Calculated properties

- one Ar atom on free-standing monolayer 1H-WSe2 with one Se vacancy in the upper face: r2SCAN+rVV10 (remark: r2SCAN+rVV10 missed its lab check on the few such cases measured; bonds of the sheet break open; new bonds form within the sheet; an electronic state is unsure) barrier height from the potential well within the aperture to the top of the permeation energy profile 6.31 eV